Simulation summary

r2SCAN+rVV10 run on a-HfO2 with an OH site density of 6.7 sites/nm², bis(ethylcyclopentadienyl)ruthenium adsorbed on a full inhibitor layer of bis(dimethylamino)dimethylsilane (bound by SiMe2(NMe2)2 + H* → SiC4H12N* + C2H7N; 1.7 per nm²), less one molecule per cell,, A = 1.19 nm² per cell (remark: not checked against measurements; one patch of a glass that a learned potential made) finished: molecular adsorption energy (negative if bound) = -1.33 eV
optB88-vdW//r2SCAN+rVV10 run on bare TiN(100), reaction Ru(EtCp)(NC4H4) → C11H12NRu* + H* (by C-H scission, on the surface's metal atoms; Ru(EtCp)(NC4H4) = (ethylcyclopentadienyl)(pyrrolyl)ruthenium), 1.16 nm² cell (remark: r2SCAN+rVV10 missed its lab check on barriers; a structure isn't fully relaxed) finished: transition-state energy (relative to the separated reactants) = -0.58 eV, largest barrier from a minimum on the path itself = 2.07 eV